Task: estimate the r²SCAN result for iron at the coincidence-lattice interface of copper (111) with the titanium-terminated (111) face of TiN (one solute atom per 0.66 nm², matched at 4:3 surface cells, rotated by 30°, TiN strained by -2.4% and -2.4%) (remark: not checked against measurements; an idealized interface, with no sites tried inside the TiN).
Answer: segregation energy from a substitutional site in bulk Cu (negative if bound) (most stable site) -0.35 eV

Task: estimate the transition-state theory on PBEsol with r2SCAN+rVV10's prefactor result for an isolated W adatom on Cu(111) with 25% Pd in the top layer (remark: not checked against measurements; the added element's arrangement is assumed).
Answer: rate per path of hopping in the easiest direction (25 °C) 1.3e+09 s⁻¹, rate per path of hopping in the easiest direction (100 °C) 5.1e+09 s⁻¹, rate per path of hopping in the easiest direction (250 °C) 2.5e+10 s⁻¹ and rate per path of hopping in the easiest direction (400 °C) 5.9e+10 s⁻¹

Q: What does r²SCAN give for aluminum-doped zinc blende Zn₀.₆₇Mg₀.₃₃O, 8.33% of cation sites, with vacancy compensation on 4.17% of cation sites (stress-free, one quasi-random Zn26Mg16Al4O48 cell) (remark: not checked against measurements)?
A: The energy relative to the wurtzite phase is 35.3 meV per formula unit.

Task: estimate the r²SCAN result for an In atom (bonded to 4 O; 3.51 Å from the defect) at an O vacancy (charge 0; the missing O was bonded to 1 In, 1 Ga and 2 Zn; nearest metals Ga at 1.6 Å, Zn at 1.7 Å, In at 2.1 Å, Zn at 2.6 Å and Ga at 3.3 Å) in amorphous multicomponent oxide with In, Ga and Zn cations in a mole ratio of 1:1:4 (remark: not checked against measurements; a learned potential made the glass; with the core hole its sign may differ).
Answer: initial-state In 1s binding-energy shift (relative to its element's mean in the defect-free film) 0.59 eV and initial-state In 1s binding-energy shift (relative to the same atom without the defect) 0.06 eV

Q: What does transition-state theory with Eckart tunneling on ωB97M-V//ωB97X-D3(BJ) give for the gas-phase oxidative addition Rh(Me-amd)(CO)2 + HI → RhH(Me-amd)I(CO)2 (Me-amd: N,N'-dimethylacetamidinate) (remark: this method missed its lab check on rates; may be far slower at low pressure)?
A: The log10 of the rate constant in cm³ molecule⁻¹ s⁻¹ (100 °C, high-pressure limit) is -16.6, the log10 of the rate constant in cm³ molecule⁻¹ s⁻¹ (200 °C, high-pressure limit) is -16.0, the log10 of the rate constant in cm³ molecule⁻¹ s⁻¹ (300 °C, high-pressure limit) is -15.7 and the log10 of the rate constant in cm³ molecule⁻¹ s⁻¹ (400 °C, high-pressure limit) is -15.4.

Task: estimate the HISS result for a Si-centred dangling bond with mixed Si₂Ge back-bonding in HfO₂/SiO₂/Si₀.₇₅Ge₀.₂₅(001) strained to Si (0.4 Å into the Si0.75Ge0.25 from interface 1, the upper (001) face of Si0.75Ge0.25 against SiO2, total charge -1, reaction: Si-H → H in one of that atom's back bonds) (remark: one path at one site in one model; the bonds that change differ from those named; the same calculation in HSE06 missed its lab check).
Answer: energy of the transition state relative to the neutral passivated site alone and an electron at the conduction edge of Si0.75Ge0.25 2.22 eV and energy of the final state relative to the neutral passivated site alone and an electron at the conduction edge of Si0.75Ge0.25 1.85 eV

Task: estimate the HSE06 on r2SCAN geometries result for a Zn atom (bonded to 5 O at 1.98 to 2.12 Å) in amorphous In-Zn-O with In:Zn = 2:1 (defect-free, quenched sample 5) (remark: such values missed their lab check; a learned potential made the glass).
Answer: quadrupole coupling C_Q of ⁶⁷Zn 8.3 MHz

Task: estimate the PBEsol on HSE06 geometries result for the vacancy-Mg pair (V_C–Mg_C) in cubic diamond (C) (charge -1, spin 3/2, about C2h symmetry, nucleus: C with 4 C at 1.50 to 1.55 Å, 1.5 Å from the atom with the most spin, mean of 4 alike) (remark: the ground state is unsure; not a gapped ground state in this method).
Answer: isotropic ¹³C hyperfine coupling a -2.99 MHz, axial ¹³C hyperfine coupling b (A∥ = a + 2b) 0.62 MHz and net spin on the atom (in its Voronoi cell) 0.009 electrons

Q: What does r²SCAN give for an O atom (bonded to 3 In at 2.03 to 2.24 Å) in amorphous multicomponent oxide with In, Ga and Zn cations in a mole ratio of 5:1:6 (defect-free, quenched sample 6) (remark: such values missed their lab check; a learned potential made the glass)?
A: The quadrupole coupling C_Q of ¹⁷O is 4.59 MHz and the field-gradient asymmetry η is 0.42.

Q: What does DD-r2SCAN give for the Zr-F pair (Zr_Si–F_O) in α-quartz SiO₂ (in its lowest form at each charge) (remark: not checked against measurements)?
A: The lowest principal value of the elastic dipole (positive if it expands the crystal) (charge -1, Fermi level at the valence band top) is 1.9 eV, the middle principal value of the elastic dipole (positive if it expands the crystal) (charge -1, Fermi level at the valence band top) is 5.4 eV and the highest principal value of the elastic dipole (positive if it expands the crystal) (charge -1, Fermi level at the valence band top) is 14.6 eV.

Task: estimate the r²SCAN result for vacancy-assisted Na migration in RuSi [Pm3̄m] (on Ru's site, paired with a vacancy of Ru) (remark: not checked against measurements; an upper bound; sensitive to the numerical settings; activation energies built on it missed their lab check).
Answer: migration barrier (in all three dimensions) 3.82 eV and top of the highest hop in which the guest moves (above the lowest guest-vacancy pair) 1.31 eV

Task: estimate the r2SCAN+rVV10 result for a surface Co atom (bonded to H and 9 Co, and to Si of the adsorbate; 0.1 Å above the adsorbate-free surface's top heavy atom; one of 3 alike) beside the adsorbed product of the step SiH2* → SiH* + H* (earlier: SiH4 dissociates at its bond to H, then the fragment gives H to the face) on clean Co(0001) surface (coverage 1.19 per nm²) (remark: the product may have lower forms).
Answer: bond length Co-H 1.67 Å, shortest bond length Co-Co 2.45 Å, longest bond length Co-Co 2.53 Å and bond length Co-Si (to the adsorbate) 2.21 Å

Task: estimate the TASK on r2SCAN geometries result for Hf-substituted GaN (P63mc, Ga-site dopant fraction 2.78%, dopant concentration 1.2×10²¹ cm⁻³) (periodic array of neutral dopants, at the undoped r2SCAN lattice, no spin-orbit coupling) (remark: not checked against measurements).
Answer: Fermi level above the conduction band edge 1.301 eV

Task: estimate the r²SCAN result for an O atom (neighbours Ga at 1.80 Å (which has 4 O), Ga at 1.86 Å (4 O), Ga at 2.27 Å (4 O); 2.59 Å from the defect) at an O vacancy (charge 0; the missing O was bonded to 2 In and 1 Ga; nearest metals Ga at 1.4 Å, In at 2.0 Å, In at 2.0 Å, Ga at 3.1 Å and Zn at 3.1 Å) in amorphous InGaZnO4 of low density (4.75 g/cm³) (remark: not checked against measurements; a learned potential made the glass; with the core hole its sign may differ).
Answer: initial-state O 1s binding-energy shift (relative to its element's mean in the defect-free film) -0.03 eV and initial-state O 1s binding-energy shift (relative to the same atom without the defect) -0.79 eV

Task: estimate the ωB97M-V/SMD//B3LYP-D4 result for the hydrolytic cleavage of the Si-C bond in aqueous Si(CH₃)(OH)₂-CH₃ (a cluster representing a low-k OSG dielectric) (3 further explicit waters, in pure water, dissociative path) (remark: this method missed its lab check).
Answer: electronic energy of the reactant complex relative to the separated reactants -36.4 kJ/mol, electronic energy of the first transition state relative to the separated reactants (Si-C breaks and 3 H transfers) 157.6 kJ/mol, electronic energy of the intermediate relative to the separated reactants (with the bond broken and nothing in its place) 76.9 kJ/mol and electronic energy of the product complex relative to the separated reactants -123.4 kJ/mol

Task: estimate the r2SCAN on HSE06 geometries result for the vacancy-Hf pair (V_Al–Hf_Al) in sapphire (Al₂O₃) (charge 0, spin 1, about C1 symmetry, nucleus: Al with 6 O at 1.82 to 1.98 Å, 1.93 Å from the atom with the most spin, mean of 2 alike).
Answer: quadrupole coupling eQVzz/h of ²⁷Al 3.17 MHz and net spin on the atom (in its Voronoi cell) -0.006 electrons

Task: estimate the BEEF-vdW on rev-vdW-DF2 geometries result for an ordered monolayer of C6H6O (R-OH → RO* + ½ H2, R = phenyl) on bare Pt(111) surface (4.28 molecules per nm², 2 per cell) (remark: this kind of calculation missed its lab check; such changes were mostly too negative).
Answer: change in work function on coating -1.25 eV

Q: What does r2SCAN+rVV10 give for the reaction Ge-H* + SiH3(NiPr2) → Ge-NiPr2* + SiH4 (ligand's swap with surface hydrogen) on Ge(100)-(2×1), with one H on each dimer atom (1.28 nm² cell) (remark: not checked against measurements)?
A: The activation barrier (from the adsorbed state) is 1.70 eV, the transition-state energy (relative to the separated reactants) is 1.23 eV, the reverse barrier (from the adsorbed products) is 0.98 eV and the overall barrier (largest rise from any state to a later one, desorption included) is 1.70 eV.

Q: What does HSE06-D3(BJ)//r2SCAN+rVV10 give for the etch step *GeF + HF(g) → *GeF-F + H (on 1 O) (HF splitting its H-F bond) on fluorinated rutile GeO₂(110) slab with a terminal F density of 5.6 nm⁻² and a bridging F density of 5.6 nm⁻² (1.07 nm² cell) (remark: not checked against measurements; other bonds change too; sensitive to the slab's thickness)?
A: The activation barrier (from the adsorbed state) is 2.37 eV, the transition-state energy (relative to the separated reactants) is 2.09 eV and the reverse barrier is 0.83 eV.

Q: What does optB88-vdW//rev-vdW-DF2 give for the reaction Ru(dmbd)(CO)3* → Ru(dmbd)(CO)2* + CO* on Ru(10-15) (dmbd: 2,3-dimethylbutadiene) (remark: the same calculation in rev-vdW-DF2 missed its lab check; an earlier saddle may be higher; it probably has a faster way to split)?
A: The activation barrier from the adsorbed reactant is 0.09 eV and the energy of the transition state relative to the gas-phase reactant is -4.58 eV.

Task: estimate the r2SCAN+rVV10//rev-vdW-DF2 result for an adlayer of atomic Ir on Ir(100) (1.19 nm² cell) (remark: not checked against measurements; lies above a mixture of thinner and denser layers in rev-vdW-DF2).
Answer: mean formation energy per adsorbate (2.5 per nm², against Ir(s)) 0.44 eV, mean formation energy per adsorbate (5.0 per nm², against Ir(s)) 0.33 eV, mean formation energy per adsorbate (7.6 per nm², against Ir(s)) 0.24 eV and mean formation energy per adsorbate (10.1 per nm², against Ir(s)) 0.13 eV

Q: What does HSE06 (partly with r2SCAN force constants) + T-matrix give for an Ag atom occupying a Ga lattice site (Ag_Ga) in wurtzite GaN (charge -2) (remark: not checked against measurements; the defect's scattering is probably a little low; a charged defect's resonance can depend on the cell's size)?
A: The lowest resonant phonon-scattering frequency (sharp or broad, from the scattering phase shifts) is 2.3 THz.

Task: estimate the DLPNO-CCSD(T)/CBS//B3LYP-D4 plus ωB97M-V/SMD solvation result for the solution-phase reaction NH₂OH + Ge(SiH₃)₄ → Ge(ONH₂)(SiH₃)₃ + SiH₄ (solvent: water) (undissociated molecules at 1 mol/L in pure water, no explicit solvent) (remark: checked against only a few measurements).
Answer: Gibbs energy of reaction at 25 °C 27.2 kJ/mol

Q: What does r²SCAN give for polar orthorhombic (Pca21) ZrO₂ with Ge on 6.25% of the cation sites and Ti on 6.25% of the cation sites (stress-free, one quasi-random Zr28Ge2Ti2O64 cell) (remark: not checked against measurements; the polar phase is strongly distorted)?
A: The mean optical permittivity is 5.02.

Task: estimate the r2SCAN-D4//ωB97X-D3(BJ) result for the gas-phase insertion Ti(N(CH3)2)2Cl2 + SiF2 → Ti(N(CH3)2)2(SiClF2)Cl (remark: the same calculation in ωB97M-V missed its lab check on activation energies; a lower saddle may exist).
Answer: activation enthalpy at 298 K (from separated reactants, singlet path) -35.5 kJ/mol

Task: estimate the r2SCAN with HSE06 band edges result for Nb on Al's site in luzonite Ga3AlAs4 [P-43m] (an ordered alloy) (remark: a charge may not be stable).
Answer: highest stable charge 2 e

Q: What does r²SCAN give for an O atom (bonded to 2 In and 2 Zn; 3.29 Å from the defect) at an O vacancy (charge 0; the missing O was bonded to 2 In, 1 Ga and 1 Zn; nearest metals Ga at 1.6 Å, In at 1.9 Å, Zn at 2.3 Å, In at 2.7 Å and Ga at 3.0 Å) in amorphous multicomponent oxide with In, Ga and Zn cations in a mole ratio of 1:1:2 (remark: such values missed their lab check; a learned potential made the glass; includes a lasting rearrangement of the glass)?
A: The quadrupole coupling C_Q of ¹⁷O is 1.53 MHz and the field-gradient asymmetry η is 0.76.

Q: What does r²SCAN give for an O atom (bonded to 3 In; 2.83 Å from the defect) at an O vacancy with one H 2.7 Å away (charge -1; as H on metal; the missing O was bonded to 2 In and 1 Ga; the metals nearest to the vacant site are In at 1.5 Å, Ga at 1.7 Å, In at 2.9 Å, Zn at 3.2 Å and In at 3.3 Å) in amorphous multicomponent oxide with In, Ga and Zn cations in a mole ratio of 3:1:1 (remark: such values missed their lab check; a learned potential made the glass; metals trap two of the electrons, and in HSE06 such forms are almost never as stable as charge +1; includes a lasting rearrangement of the glass)?
A: The quadrupole coupling C_Q of ¹⁷O is 3.44 MHz and the field-gradient asymmetry η is 0.46.

Task: estimate the rev-vdW-DF2 result for Mo(CH₃NCH₂)(ads) on Mo₃Si(110) with Si termination and a precoverage of 17.7 Si/nm² (1.35 nm² cell) (remark: the surface itself rearranges; the search may have missed a lower arrangement of the layer).
Answer: longest C-N bond length within the adsorbate 1.47 Å

Task: estimate the LAK on r2SCAN geometries result for a Zn atom (bonded to 4 O; 3.60 Å from the defect) at interstitial H (charge +1; as a hydroxyl; nearest metals Zn at 2.3 Å, Zn at 2.3 Å, Zn at 2.6 Å, Zn at 2.9 Å and In at 3.0 Å) in amorphous In-Zn oxide (In:Zn = 1:1) (remark: such values missed their lab check; a learned potential made the glass).
Answer: quadrupole coupling C_Q of ⁶⁷Zn 27.0 MHz

Q: What does rev-vdW-DF2 give for NH₂NH on Rh(111) with 1.9 preadsorbed MeCp ligands per nm² (1.57 nm² cell)?
A: The shortest bond from adsorbate N to surface Rh is 2.08 Å, the N-H bond length within the adsorbate is 1.03 Å and the N-N bond length within the adsorbate is 1.45 Å.

Task: estimate the HSE06 on r2SCAN geometries result for an O atom (bonded to 2 In and 2 Zn at 2.01 to 2.24 Å) in amorphous multicomponent oxide with In, Ga and Zn cations in a mole ratio of 2:1:3 (defect-free, quenched sample 3) (remark: such values missed their lab check; a learned potential made the glass).
Answer: quadrupole coupling C_Q of ¹⁷O 3.38 MHz